DFT results

At the r2SCAN level, Mg3Hg2Se5 (space group R3m) shows a calculated band gap of 0.56 eV. At the DD-r2SCANH level, In3AlP3As (space group P3m1) (-2.25% biaxial strain in the (0001) plane, other dimensions held) shows a calculated band gap of 1.64 eV. At the r2SCAN+SOC level, Hf5ZrC2P2 (space group Amm2) shows a calculated band gap of 0.00 eV. According to vdW-DF, PbHg3SSe3 (space group P3m1) (-3% biaxial strain in the (0001) plane) (remark: doubtful: the gap is so narrow that the bands may be crossed or inverted) has a calculated band gap of 0.11 eV.